rev-vdW-DF2 predicts that SiHCl$_2$ on the silicon-terminated IrSi(011) surface, Miller index referred to axes b < a < c (remark: some starts fell apart, so it may be short-lived) has a minimum adsorbate–surface Si–Ir distance of 2.30 angstrom, a minimum adsorbate–surface H–Ir distance of 1.77 angstrom, a minimum adsorbate–surface Cl–Si distance of 2.58 angstrom, a longest Cl–Si bond in the adsorbed species of 2.19 angstrom and an adsorbate Si–H bond length of 1.72 angstrom. vdW-DF2 predicts that SiH$_2$ on a (2×2)-O overlayer at fcc hollows on Ir(111), θ_O = 1/4 ML (adsorbed without dissociation, 0.98/nm²) (remark: at best metastable, as a reacted form is lower in r2SCAN+rVV10; a bond of the surface opens) has a shortest Si-Ir bond length between adsorbate and surface of 2.42 angstrom.